Computed values

Formula; System; Method; Remark; Result
Ti-doped Σ11 (332)[1-10] symmetric tilt grain boundary in fcc Cu; one solute atom per 1.20 nm²; r2SCAN; only its sign was checked against measurements; "change in ideal work of separation per segregant atom, Rice-Wang thermodynamic model, segregant remaining at its as-fractured site (negative if embrittling) 0.43 eV; change in the Griffith work of interfacial separation due to the solute (solute left at the site where cleavage finds it) 0.06 J/m²"
P at the bcc Mo Σ17 (530)[001] symmetric tilt grain boundary; one solute atom per 0.87 nm²; r2SCAN; only its sign was checked against measurements; "change in ideal work of separation per segregant atom, Rice-Wang thermodynamic model, segregant at its most favourable site on either fracture surface (negative if embrittling) -1.51 eV; change in work of separation per unit area (solute at its most stable site on either fracture surface) -0.28 J/m²"
H impurity in the Σ7 (0001) twist GB of hcp Ru; one solute atom per 1.33 nm²; RPBE; only its sign in r2SCAN was checked against measurements; change in ideal work of separation per segregant atom, Rice-Wang thermodynamic model, segregant at its most favourable site on either fracture surface (negative if embrittling) -0.69 eV